Calculated properties

r2SCAN+rVV10 predicts that an m-HfO2 (010) slab in vacuum (P21/c, 6 cation layers) (HCl coverage of 1 per 26 Å² on each side) (remark: not checked against measurements) has a cation layer 1 effective coordination number (layers numbered from the surface, mean of top and bottom) of 6.1, a cation layer 2 effective coordination number (layers numbered from the surface, mean of top and bottom) of 6.7 and a cation layer 3 effective coordination number (layers numbered from the surface, mean of top and bottom) of 6.7.
r2SCAN+rVV10 gives a substrate-free ZrO2 film with a thickness of 8 cation layers, cut parallel to the (110) plane of the polar Pca21 crystal (c-axis polarization, 3 HF added to each side of the slab, in-plane cell area 37 Å²) (remark: not checked against measurements) a cation layer 1 effective coordination number (layers numbered from the surface, mean of top and bottom) of 6.5, a cation layer 2 effective coordination number (layers numbered from the surface, mean of top and bottom) of 6.4, a cation layer 3 effective coordination number (layers numbered from the surface, mean of top and bottom) of 6.7 and a cation layer 4 effective coordination number (layers numbered from the surface, mean of top and bottom) of 6.7.
r2SCAN+rVV10 gives a free-standing (111) slab of nonpolar orthorhombic (Pbcn) Hf0.5Zr0.5O2 with 3 cation layers (Miller indices referred to a 4.9 × 5.7 × 5.2 Å cell, alternating Hf and Zr planes, clean surface) (remark: not checked against measurements; it may have no barrier to the lower form; only metastable) an effective coordination number CN_eff for cation plane 1, starting from the termination with the higher vacuum level of 4.9, an effective coordination number CN_eff for cation plane 2, starting from the termination with the higher vacuum level of 5.8 and an effective coordination number CN_eff for cation plane 3, starting from the termination with the higher vacuum level of 4.8.